Relaxed structures from a DFT study of the reaction Ti(NMe2)4 → Ti(NMe2)3* + NMe2* (dissociative adsorption) on bare Ir(111)

They can include metastable forms and reference structures, such as a clean host or a free molecule. Learned potentials proposed many of the starting structures, and made any amorphous part.

A slab (C8H24Ir64N4Ti), relaxed in r2SCAN+rVV10 with the first 32 atoms held:
101
Lattice="10.8437 0 0 -5.4218 9.3909 0 0 0 25" pbc="T T F"
Ir 0 1.565 6
Ir 2.711 1.565 6
Ir 5.422 1.565 6
Ir 8.133 1.565 6
Ir -1.355 3.913 6
Ir 1.355 3.913 6
Ir 4.066 3.913 6
Ir 6.777 3.913 6
Ir -2.711 6.261 6
Ir 0 6.261 6
Ir 2.711 6.261 6
Ir 5.422 6.261 6
Ir -4.066 8.608 6
Ir -1.355 8.608 6
Ir 1.355 8.608 6
Ir 4.066 8.608 6
Ir 1.355 0.783 8.213
Ir 4.066 0.783 8.213
Ir 6.777 0.783 8.213
Ir 9.488 0.783 8.213
Ir 0 3.13 8.213
Ir 2.711 3.13 8.213
Ir 5.422 3.13 8.213
Ir 8.133 3.13 8.213
Ir -1.356 5.478 8.213
Ir 1.355 5.478 8.213
Ir 4.066 5.478 8.213
Ir 6.777 5.478 8.213
Ir -2.711 7.826 8.213
Ir 0 7.826 8.213
Ir 2.711 7.826 8.213
Ir 5.422 7.826 8.213
Ir 0 0.001 10.375
Ir 2.708 0.01 10.373
Ir 5.416 0 10.373
Ir -1.35 2.354 10.375
Ir 1.365 2.375 10.409
Ir 4.054 2.373 10.408
Ir 6.767 2.354 10.373
Ir -2.714 4.7 10.374
Ir 0.024 4.694 10.407
Ir 5.395 4.694 10.404
Ir -1.351 7.04 10.373
Ir 1.369 7.024 10.408
Ir 4.048 7.023 10.406
Ir 6.766 7.041 10.371
Ir 2.708 9.384 10.373
Ir 2.709 4.696 10.516
Ir -0.016 1.546 12.537
Ir 2.713 1.527 12.549
Ir 5.441 1.542 12.539
Ir -1.379 3.908 12.535
Ir 6.805 3.906 12.536
Ir -0.032 6.281 12.548
Ir 5.454 6.28 12.548
Ir 1.344 8.635 12.537
Ir 4.075 8.634 12.536
Ir 8.13 1.563 12.552
Ir -2.71 6.27 12.554
Ir -4.057 8.602 12.555
Ir -1.362 8.603 12.555
Ir 1.306 3.881 12.826
Ir 4.126 3.873 12.784
Ir 2.708 6.329 12.783
H -0.025 1.765 14.921
N 0.915 3.658 14.938
N 4.46 3.687 14.897
H 6.569 3.777 14.888
N 2.711 6.712 14.898
H 3.833 8.5 14.894
H -1.195 3.776 14.955
H 1.726 1.697 15.099
H 3.575 1.764 15.098
Ti 2.687 4.68 15.052
H -0.386 5.335 15.08
H 5.785 5.34 15.122
H 0.603 6.895 15.1
H 4.803 7.045 15.123
H 5.328 1.778 15.168
H 1.481 8.412 15.166
C 0.847 2.263 15.39
C -0.324 4.298 15.396
C 5.712 4.283 15.375
C 3.849 7.503 15.377
C 4.425 2.332 15.467
C 1.517 7.353 15.468
H 0.714 2.209 16.475
H 5.811 4.137 16.455
H -0.415 4.238 16.485
H 3.772 7.658 16.458
H 4.385 2.402 16.562
H 1.558 7.286 16.562
N 2.675 4.669 17.037
H 4.505 5.741 17.056
H 0.929 3.64 17.637
C 3.777 5.305 17.734
C 1.797 4.136 18.052
H 4.312 4.587 18.377
H 3.418 6.11 18.396
H 2.322 3.405 18.69
H 1.436 4.932 18.723

A slab (C8H24Ir64N4Ti), relaxed in r2SCAN+rVV10 with the first 32 atoms held:
101
Lattice="10.8437 0 0 -5.4218 9.3909 0 0 0 25" pbc="T T F"
Ir 0 1.565 6
Ir 2.711 1.565 6
Ir 5.422 1.565 6
Ir 8.133 1.565 6
Ir -1.355 3.913 6
Ir 1.355 3.913 6
Ir 4.066 3.913 6
Ir 6.777 3.913 6
Ir -2.711 6.261 6
Ir 0 6.261 6
Ir 2.711 6.261 6
Ir 5.422 6.261 6
Ir -4.066 8.608 6
Ir -1.355 8.608 6
Ir 1.355 8.608 6
Ir 4.066 8.608 6
Ir 1.355 0.783 8.213
Ir 4.066 0.783 8.213
Ir 6.777 0.783 8.213
Ir 9.488 0.783 8.213
Ir 0 3.13 8.213
Ir 2.711 3.13 8.213
Ir 5.422 3.13 8.213
Ir 8.133 3.13 8.213
Ir -1.356 5.478 8.213
Ir 1.355 5.478 8.213
Ir 4.066 5.478 8.213
Ir 6.777 5.478 8.213
Ir -2.711 7.826 8.213
Ir 0 7.826 8.213
Ir 2.711 7.826 8.213
Ir 5.422 7.826 8.213
Ir -0.002 0.017 10.391
Ir 2.703 0.01 10.377
Ir 5.419 0.002 10.37
Ir 8.137 0.011 10.376
Ir 4.053 2.351 10.375
Ir 6.785 2.351 10.374
Ir -2.699 4.687 10.394
Ir 2.694 4.687 10.395
Ir 5.419 4.694 10.372
Ir -4.066 7.048 10.375
Ir -1.354 7.033 10.375
Ir 1.349 7.034 10.376
Ir 4.059 7.048 10.375
Ir -1.334 2.36 10.462
Ir 1.329 2.36 10.461
Ir -0.002 4.668 10.462
Ir 4.094 3.915 12.536
Ir 6.752 3.914 12.537
Ir -2.725 6.28 12.537
Ir 2.727 6.282 12.538
Ir -4.056 8.59 12.535
Ir 4.057 8.591 12.535
Ir 2.742 1.549 12.554
Ir 8.102 1.549 12.553
Ir 5.422 1.557 12.553
Ir 0 6.297 12.552
Ir 5.423 6.259 12.553
Ir -1.345 8.614 12.552
Ir 1.346 8.614 12.553
Ir 0.002 1.515 12.843
Ir -1.41 3.943 12.796
Ir 1.412 3.943 12.794
N -1.742 4.139 14.909
N 1.745 4.137 14.908
H -2.726 6.008 14.902
H 2.719 6.011 14.899
H -4.248 8.687 14.931
H 4.259 8.677 14.948
N -0.003 1.053 14.952
H 2.101 0.781 15.121
H 8.737 0.765 15.096
H 2.966 2.408 15.107
H 7.894 2.402 15.119
Ti 0.001 3.097 15.077
H -0.981 6.115 15.137
H 0.975 6.11 15.139
H 3.835 3.93 15.161
H 7.012 3.917 15.158
C 1.172 0.296 15.404
C 9.667 0.294 15.402
C -1.858 5.52 15.388
C 1.855 5.519 15.387
C 2.905 3.43 15.472
C 7.945 3.427 15.476
H 1.145 0.149 16.489
H 9.678 0.17 16.49
H -2.035 5.531 16.468
H 2.035 5.53 16.467
H 2.835 3.437 16.567
H 8.012 3.443 16.571
N 0.001 3.08 17.059
H -0.001 5.201 17.078
H 0.006 1.053 17.654
C -0.001 4.352 17.756
C -0.003 2.051 18.073
H -0.886 4.45 18.407
H 0.881 4.451 18.41
H -0.892 2.133 18.72
H 0.874 2.141 18.735

A slab (C8H24Ir64N4Ti), relaxed in r2SCAN+rVV10 with the first 32 atoms held:
101
Lattice="10.8437 0 0 -5.4218 9.3909 0 0 0 25" pbc="T T F"
Ir 0 1.565 6
Ir 2.711 1.565 6
Ir 5.422 1.565 6
Ir 8.133 1.565 6
Ir -1.355 3.913 6
Ir 1.355 3.913 6
Ir 4.066 3.913 6
Ir 6.777 3.913 6
Ir -2.711 6.261 6
Ir 0 6.261 6
Ir 2.711 6.261 6
Ir 5.422 6.261 6
Ir -4.066 8.608 6
Ir -1.355 8.608 6
Ir 1.355 8.608 6
Ir 4.066 8.608 6
Ir 1.355 0.783 8.213
Ir 4.066 0.783 8.213
Ir 6.777 0.783 8.213
Ir 9.488 0.783 8.213
Ir 0 3.13 8.213
Ir 2.711 3.13 8.213
Ir 5.422 3.13 8.213
Ir 8.133 3.13 8.213
Ir -1.356 5.478 8.213
Ir 1.355 5.478 8.213
Ir 4.066 5.478 8.213
Ir 6.777 5.478 8.213
Ir -2.711 7.826 8.213
Ir 0 7.826 8.213
Ir 2.711 7.826 8.213
Ir 5.422 7.826 8.213
Ir -0.004 0.016 10.391
Ir 2.702 0.01 10.377
Ir 5.421 0.002 10.369
Ir 8.136 0.011 10.376
Ir 4.053 2.351 10.375
Ir 6.785 2.35 10.375
Ir -2.701 4.688 10.391
Ir 2.692 4.687 10.398
Ir 5.419 4.693 10.372
Ir -4.066 7.047 10.378
Ir -1.354 7.035 10.376
Ir 1.349 7.034 10.376
Ir 4.059 7.047 10.373
Ir -1.337 2.362 10.461
Ir 1.327 2.36 10.461
Ir -0.006 4.669 10.462
Ir 4.096 3.916 12.538
Ir 6.755 3.911 12.536
Ir -2.722 6.275 12.535
Ir 2.728 6.284 12.539
Ir -4.058 8.591 12.535
Ir 4.053 8.589 12.536
Ir 2.744 1.549 12.553
Ir 8.104 1.549 12.556
Ir 5.422 1.556 12.553
Ir 0.002 6.297 12.552
Ir 5.419 6.258 12.553
Ir -1.344 8.615 12.552
Ir 1.348 8.613 12.555
Ir -0.001 1.512 12.827
Ir -1.401 3.937 12.826
Ir 1.418 3.948 12.776
H -2.787 6.028 14.745
H -4.299 8.661 14.738
N 0.013 1.062 14.942
N 1.707 4.117 14.88
N -1.784 4.173 14.939
H 8.745 0.87 15.129
H 2.935 2.401 15.107
H 7.842 2.438 15.131
Ti -0.029 3.113 15.07
H 3.795 3.932 15.139
H 0.842 6.042 15.109
H 2.598 6.015 15.124
H 2.102 0.68 15.176
H 6.963 3.954 15.153
H -1.073 6.175 15.169
H 4.2 8.744 15.152
C 1.137 0.209 15.337
C -1.962 5.572 15.338
C 9.657 0.402 15.486
C 2.868 3.43 15.458
C 7.891 3.462 15.486
C 1.701 5.468 15.454
H -2.277 5.634 16.384
H -4.391 9.284 16.38
H 1.703 5.4 16.548
H 9.693 0.43 16.582
H 2.801 3.458 16.552
H 7.935 3.481 16.582
N 0.037 3.154 17.055
H -0.725 5.109 17.308
H 1.251 1.452 17.354
C 0.691 2.191 17.916
C -0.424 4.244 17.89
H -1.274 3.946 18.526
H -0.028 1.659 18.562
H 1.404 2.688 18.591
H 0.372 4.579 18.573

A slab (C8H24Ir64N4Ti), relaxed in r2SCAN+rVV10 with the first 32 atoms held:
101
Lattice="10.8437 0 0 -5.4218 9.3909 0 0 0 25" pbc="T T F"
Ir 0 1.565 6
Ir 2.711 1.565 6
Ir 5.422 1.565 6
Ir 8.133 1.565 6
Ir -1.356 3.913 6
Ir 1.356 3.913 6
Ir 4.066 3.913 6
Ir 6.777 3.913 6
Ir -2.711 6.261 6
Ir 0 6.261 6
Ir 2.711 6.261 6
Ir 5.422 6.261 6
Ir -4.066 8.608 6
Ir -1.356 8.608 6
Ir 1.356 8.608 6
Ir 4.066 8.608 6
Ir 1.356 0.783 8.214
Ir 4.066 0.783 8.214
Ir 6.777 0.783 8.214
Ir 9.488 0.783 8.214
Ir 0 3.13 8.214
Ir 2.711 3.13 8.214
Ir 5.422 3.13 8.214
Ir 8.133 3.13 8.214
Ir -1.356 5.478 8.214
Ir 1.356 5.478 8.214
Ir 4.066 5.478 8.214
Ir 6.777 5.478 8.214
Ir -2.711 7.826 8.214
Ir 0 7.826 8.214
Ir 2.711 7.826 8.214
Ir 5.422 7.826 8.214
Ir 0.009 0.027 10.409
Ir 2.699 0.025 10.409
Ir 5.412 0.006 10.374
Ir 8.138 0.006 10.375
Ir -1.332 2.347 10.408
Ir 4.039 2.346 10.405
Ir 6.775 2.352 10.375
Ir -2.707 4.694 10.373
Ir 0.014 4.676 10.407
Ir 2.693 4.675 10.407
Ir 5.411 4.693 10.372
Ir -1.361 7.043 10.373
Ir 1.353 7.036 10.374
Ir 4.066 7.044 10.375
Ir -4.069 7.054 10.373
Ir 1.353 2.348 10.518
Ir 5.449 1.559 12.537
Ir 8.109 1.56 12.536
Ir -1.388 3.933 12.549
Ir 4.099 3.933 12.549
Ir -0.011 6.287 12.538
Ir 2.72 6.287 12.537
Ir -4.065 8.57 12.55
Ir -1.336 8.585 12.539
Ir 4.049 8.589 12.537
Ir 6.778 3.922 12.555
Ir -2.717 6.255 12.557
Ir 5.431 6.255 12.556
Ir 1.353 8.607 12.553
Ir -0.049 1.534 12.83
Ir 2.771 1.526 12.784
Ir 1.353 3.982 12.781
N -0.438 1.31 14.943
N 3.104 1.34 14.897
H 5.213 1.421 14.895
N 1.35 4.362 14.896
H 2.472 6.149 14.911
H 8.297 1.422 14.975
H 4.029 8.817 14.971
Ti 1.332 2.332 15.055
H 4.435 2.988 15.121
H 9.101 2.984 15.076
H -0.759 4.556 15.081
H 3.441 4.692 15.128
H 5.783 8.733 15.074
H -3.209 8.81 15.098
H 0.129 6.066 15.178
H -1.456 8.818 15.167
C 4.357 1.932 15.376
C 9.168 1.951 15.403
C 2.487 5.149 15.385
C 4.921 9.307 15.401
C 0.154 5.003 15.465
C -2.357 9.375 15.467
H 4.452 1.788 16.457
H 9.087 1.904 16.494
H 2.407 5.293 16.467
H 4.838 9.258 16.492
H 3.024 0.053 16.562
H 0.184 4.919 16.559
N 1.324 2.323 17.041
H 3.161 3.386 17.062
H -0.432 1.313 17.648
C 2.431 2.951 17.739
C 0.443 1.8 18.06
H 2.963 2.226 18.377
H 2.078 3.754 18.406
H 0.963 1.066 18.697
H 0.091 2.601 18.731

A slab (C8H24Ir64N4Ti), relaxed in r2SCAN+rVV10 with the first 32 atoms held:
101
Lattice="10.8437 0 0 -5.4218 9.3909 0 0 0 25" pbc="T T F"
Ir 0 1.565 6
Ir 2.711 1.565 6
Ir 5.422 1.565 6
Ir 8.133 1.565 6
Ir -1.355 3.913 6
Ir 1.355 3.913 6
Ir 4.066 3.913 6
Ir 6.777 3.913 6
Ir -2.711 6.261 6
Ir 0 6.261 6
Ir 2.711 6.261 6
Ir 5.422 6.261 6
Ir -4.066 8.608 6
Ir -1.355 8.608 6
Ir 1.355 8.608 6
Ir 4.066 8.608 6
Ir 1.355 0.783 8.213
Ir 4.066 0.783 8.213
Ir 6.777 0.783 8.213
Ir 9.488 0.783 8.213
Ir 0 3.13 8.213
Ir 2.711 3.13 8.213
Ir 5.422 3.13 8.213
Ir 8.133 3.13 8.213
Ir -1.356 5.478 8.213
Ir 1.355 5.478 8.213
Ir 4.066 5.478 8.213
Ir 6.777 5.478 8.213
Ir -2.711 7.826 8.213
Ir 0 7.826 8.213
Ir 2.711 7.826 8.213
Ir 5.422 7.826 8.213
Ir 0.009 0.027 10.409
Ir 2.699 0.025 10.408
Ir 5.412 0.006 10.373
Ir 8.138 0.006 10.375
Ir -1.331 2.346 10.408
Ir 4.039 2.346 10.404
Ir 6.775 2.352 10.375
Ir -2.707 4.693 10.373
Ir 0.014 4.676 10.407
Ir 2.692 4.675 10.406
Ir 5.411 4.693 10.371
Ir -1.362 7.043 10.373
Ir 1.353 7.036 10.373
Ir 4.066 7.043 10.375
Ir -4.07 7.054 10.373
Ir 1.353 2.348 10.516
Ir 5.448 1.558 12.537
Ir 8.109 1.561 12.536
Ir -1.387 3.934 12.548
Ir 4.099 3.933 12.548
Ir -0.011 6.287 12.537
Ir 2.72 6.287 12.537
Ir -4.065 8.57 12.549
Ir -1.336 8.585 12.539
Ir 4.05 8.588 12.537
Ir 6.777 3.922 12.554
Ir -2.718 6.255 12.556
Ir 5.431 6.254 12.555
Ir 1.354 8.607 12.552
Ir -0.05 1.533 12.825
Ir 2.77 1.525 12.786
Ir 1.352 3.982 12.781
N -0.44 1.31 14.939
N 3.108 1.34 14.9
H 5.217 1.419 14.883
H 8.294 1.437 14.935
N 1.353 4.362 14.897
H 2.482 6.145 14.905
H 4.032 8.813 14.944
Ti 1.332 2.331 15.053
H 4.442 2.985 15.124
H 9.108 2.991 15.089
H -0.755 4.557 15.091
H 3.446 4.685 15.126
H 5.785 8.736 15.087
H -3.212 8.815 15.107
H 0.133 6.067 15.172
H -1.459 8.814 15.162
C 4.364 1.929 15.374
C 9.162 1.95 15.391
C 2.493 5.146 15.383
C 4.914 9.307 15.394
C 0.16 5.006 15.467
C -2.355 9.376 15.47
H 4.468 1.779 16.453
H 9.058 1.875 16.478
H 2.415 5.293 16.465
H 4.805 9.257 16.482
H 3.036 0.053 16.565
H 0.196 4.931 16.561
N 1.319 2.32 17.037
H 3.162 3.37 17.057
H -0.448 1.328 17.638
C 2.43 2.941 17.735
C 0.432 1.804 18.053
H 2.956 2.215 18.376
H 2.082 3.749 18.399
H 0.942 1.062 18.689
H 0.087 2.607 18.725

A slab (C8H24Ir64N4Ti), relaxed in r2SCAN+rVV10 with the first 32 atoms held:
101
Lattice="10.8437 0 0 -5.4218 9.3909 0 0 0 25" pbc="T T F"
Ir 0 1.565 6
Ir 2.711 1.565 6
Ir 5.422 1.565 6
Ir 8.133 1.565 6
Ir -1.355 3.913 6
Ir 1.355 3.913 6
Ir 4.066 3.913 6
Ir 6.777 3.913 6
Ir -2.711 6.261 6
Ir 0 6.261 6
Ir 2.711 6.261 6
Ir 5.422 6.261 6
Ir -4.066 8.608 6
Ir -1.355 8.608 6
Ir 1.355 8.608 6
Ir 4.066 8.608 6
Ir 1.355 0.783 8.213
Ir 4.066 0.783 8.213
Ir 6.777 0.783 8.213
Ir 9.488 0.783 8.213
Ir 0 3.13 8.213
Ir 2.711 3.13 8.213
Ir 5.422 3.13 8.213
Ir 8.133 3.13 8.213
Ir -1.356 5.478 8.213
Ir 1.355 5.478 8.213
Ir 4.066 5.478 8.213
Ir 6.777 5.478 8.213
Ir -2.711 7.826 8.213
Ir 0 7.826 8.213
Ir 2.711 7.826 8.213
Ir 5.422 7.826 8.213
Ir 0.004 0.011 10.376
Ir 2.709 0.016 10.391
Ir 5.413 0.01 10.377
Ir 8.13 0.002 10.369
Ir -1.348 2.351 10.375
Ir 6.764 2.351 10.375
Ir 0.013 4.687 10.394
Ir 5.404 4.687 10.395
Ir 8.129 4.694 10.372
Ir -1.355 7.047 10.375
Ir 1.357 7.035 10.376
Ir 4.059 7.034 10.377
Ir 6.769 7.048 10.375
Ir 1.377 2.36 10.461
Ir 4.039 2.36 10.461
Ir 2.708 4.668 10.463
Ir -1.38 3.914 12.537
Ir 6.805 3.914 12.536
Ir -0.014 6.279 12.537
Ir 5.438 6.281 12.537
Ir -4.076 8.591 12.535
Ir -1.345 8.591 12.534
Ir -0.03 1.549 12.553
Ir 5.452 1.549 12.554
Ir 8.133 1.555 12.553
Ir -2.71 6.259 12.553
Ir 2.711 6.297 12.552
Ir 1.365 8.614 12.552
Ir 4.057 8.613 12.553
Ir 2.713 1.515 12.843
Ir 1.301 3.943 12.796
Ir 4.124 3.944 12.795
N 0.967 4.139 14.909
N 4.455 4.138 14.909
H -0.015 6.008 14.897
H 5.431 6.011 14.902
H -1.54 8.686 14.932
N 2.709 1.055 14.953
H -3.876 8.679 14.951
H 0.605 0.769 15.098
H 4.812 0.778 15.119
H -0.243 2.404 15.115
H 5.675 2.408 15.109
Ti 2.711 3.098 15.077
H 1.728 6.116 15.137
H 3.687 6.111 15.14
H -1.122 3.921 15.161
H 6.545 3.929 15.165
C 1.534 0.298 15.404
C 3.883 0.296 15.404
C 0.851 5.521 15.386
C 4.566 5.519 15.389
C -0.189 3.427 15.475
C 5.614 3.429 15.474
H 1.546 0.175 16.492
H 3.858 0.151 16.488
H 0.671 5.533 16.466
H 4.744 5.529 16.469
H -0.12 3.439 16.57
H 5.542 3.435 16.569
N 2.71 3.082 17.059
H 2.703 5.203 17.077
H 2.721 1.055 17.655
C 2.706 4.355 17.756
C 2.716 2.054 18.073
H 1.822 4.45 18.408
H 3.588 4.456 18.409
H 1.833 2.136 18.728
H 3.599 2.145 18.727

A slab (C8H24Ir64N4Ti), relaxed in r2SCAN+rVV10 with the first 32 atoms held:
101
Lattice="10.8437 0 0 -5.4218 9.3909 0 0 0 25" pbc="T T F"
Ir 0 1.565 6
Ir 2.711 1.565 6
Ir 5.422 1.565 6
Ir 8.133 1.565 6
Ir -1.355 3.913 6
Ir 1.355 3.913 6
Ir 4.066 3.913 6
Ir 6.777 3.913 6
Ir -2.711 6.261 6
Ir 0 6.261 6
Ir 2.711 6.261 6
Ir 5.422 6.261 6
Ir -4.066 8.608 6
Ir -1.355 8.608 6
Ir 1.355 8.608 6
Ir 4.066 8.608 6
Ir 1.355 0.783 8.213
Ir 4.066 0.783 8.213
Ir 6.777 0.783 8.213
Ir 9.488 0.783 8.213
Ir 0 3.13 8.213
Ir 2.711 3.13 8.213
Ir 5.422 3.13 8.213
Ir 8.133 3.13 8.213
Ir -1.356 5.478 8.213
Ir 1.355 5.478 8.213
Ir 4.066 5.478 8.213
Ir 6.777 5.478 8.213
Ir -2.711 7.826 8.213
Ir 0 7.826 8.213
Ir 2.711 7.826 8.213
Ir 5.422 7.826 8.213
Ir 0.004 0.011 10.376
Ir 2.709 0.017 10.391
Ir 5.413 0.01 10.377
Ir 8.13 0.002 10.37
Ir -1.348 2.351 10.375
Ir 6.764 2.351 10.376
Ir 0.012 4.688 10.394
Ir 5.404 4.687 10.395
Ir 8.13 4.693 10.372
Ir -1.355 7.047 10.375
Ir 1.357 7.034 10.375
Ir 4.059 7.033 10.376
Ir 6.769 7.048 10.375
Ir 1.377 2.36 10.461
Ir 4.04 2.36 10.461
Ir 2.708 4.668 10.462
Ir -1.382 3.915 12.536
Ir 6.804 3.914 12.537
Ir -0.015 6.28 12.537
Ir 5.437 6.282 12.537
Ir -4.076 8.591 12.535
Ir -1.345 8.591 12.534
Ir -0.03 1.549 12.553
Ir 5.452 1.549 12.555
Ir 8.133 1.557 12.553
Ir -2.711 6.259 12.553
Ir 2.711 6.297 12.552
Ir 1.365 8.614 12.552
Ir 4.057 8.614 12.553
Ir 2.713 1.516 12.843
Ir 1.302 3.944 12.795
Ir 4.124 3.944 12.795
N 0.963 4.139 14.909
N 4.45 4.138 14.907
H -0.024 6.006 14.894
H 5.425 6.01 14.912
N 2.712 1.058 14.953
H -3.869 8.681 14.966
H -1.551 8.681 14.962
H 0.609 0.768 15.098
H 4.815 0.77 15.091
H -0.247 2.402 15.109
H 5.668 2.407 15.115
Ti 2.707 3.099 15.078
H 1.719 6.117 15.138
H 3.68 6.111 15.135
H -1.127 3.919 15.156
H 6.539 3.929 15.172
C 1.538 0.302 15.41
C 3.887 0.303 15.406
C 0.843 5.521 15.384
C 4.557 5.518 15.391
C -0.194 3.426 15.471
C 5.607 3.429 15.478
H 1.549 0.191 16.499
H 3.881 0.189 16.495
H 0.66 5.532 16.464
H 4.725 5.525 16.472
H -0.128 3.436 16.566
H 5.53 3.437 16.573
N 2.705 3.084 17.061
H 2.688 5.205 17.077
H 2.728 1.058 17.662
C 2.688 4.358 17.756
C 2.718 2.059 18.077
H 1.798 4.449 18.4
H 3.564 4.464 18.417
H 1.835 2.137 18.733
H 3.601 2.155 18.73

A slab (C8H24Ir64N4Ti), relaxed in r2SCAN+rVV10 with the first 32 atoms held:
101
Lattice="10.8437 0 0 -5.4218 9.3909 0 0 0 25" pbc="T T F"
Ir 0 1.565 6
Ir 2.711 1.565 6
Ir 5.422 1.565 6
Ir 8.133 1.565 6
Ir -1.356 3.913 6
Ir 1.356 3.913 6
Ir 4.066 3.913 6
Ir 6.777 3.913 6
Ir -2.711 6.261 6
Ir 0 6.261 6
Ir 2.711 6.261 6
Ir 5.422 6.261 6
Ir -4.066 8.608 6
Ir -1.356 8.608 6
Ir 1.356 8.608 6
Ir 4.066 8.608 6
Ir 1.356 0.783 8.214
Ir 4.066 0.783 8.214
Ir 6.777 0.783 8.214
Ir 9.488 0.783 8.214
Ir 0 3.13 8.214
Ir 2.711 3.13 8.214
Ir 5.422 3.13 8.214
Ir 8.133 3.13 8.214
Ir -1.356 5.478 8.214
Ir 1.356 5.478 8.214
Ir 4.066 5.478 8.214
Ir 6.777 5.478 8.214
Ir -2.711 7.826 8.214
Ir 0 7.826 8.214
Ir 2.711 7.826 8.214
Ir 5.422 7.826 8.214
Ir 0.009 0.027 10.409
Ir 2.7 0.025 10.408
Ir 5.412 0.006 10.374
Ir 8.138 0.006 10.375
Ir -1.332 2.347 10.408
Ir 4.039 2.346 10.405
Ir 6.775 2.352 10.375
Ir -2.707 4.694 10.373
Ir 0.014 4.676 10.408
Ir 2.693 4.675 10.407
Ir 5.411 4.693 10.372
Ir -1.361 7.043 10.373
Ir 1.353 7.036 10.374
Ir 4.066 7.044 10.375
Ir -4.069 7.054 10.373
Ir 1.353 2.348 10.517
Ir 5.449 1.559 12.537
Ir 8.109 1.56 12.535
Ir -1.388 3.933 12.549
Ir 4.1 3.933 12.549
Ir -0.011 6.287 12.538
Ir 2.72 6.287 12.537
Ir -4.065 8.569 12.549
Ir -1.336 8.585 12.539
Ir 4.05 8.589 12.537
Ir 6.778 3.922 12.555
Ir -2.717 6.255 12.557
Ir 5.431 6.255 12.556
Ir 1.353 8.608 12.553
Ir -0.05 1.534 12.828
Ir 2.771 1.525 12.785
Ir 1.353 3.982 12.782
N -0.437 1.311 14.941
N 3.104 1.339 14.898
H 5.212 1.425 14.901
N 1.353 4.364 14.896
H 2.474 6.152 14.901
H 8.298 1.422 14.97
H 4.034 8.816 14.964
Ti 1.332 2.333 15.055
H 4.431 2.99 15.124
H 9.101 2.985 15.076
H -0.756 4.551 15.089
H 3.445 4.697 15.126
H 5.788 8.737 15.076
H -3.204 8.807 15.095
H 0.126 6.065 15.171
H -1.451 8.821 15.172
C 4.354 1.935 15.38
C 9.168 1.951 15.401
C 2.49 5.154 15.38
C 4.923 9.308 15.399
C 0.157 5.004 15.466
C -2.356 9.375 15.469
H 4.445 1.792 16.462
H 9.085 1.9 16.491
H 2.41 5.305 16.461
H 4.834 9.259 16.489
H 3.022 0.053 16.563
H 0.192 4.929 16.56
N 1.321 2.328 17.041
H 3.156 3.394 17.062
H -0.428 1.306 17.646
C 2.422 2.967 17.739
C 0.436 1.812 18.059
H 2.95 2.252 18.391
H 2.062 3.778 18.392
H 0.957 1.095 18.714
H 0.067 2.619 18.712
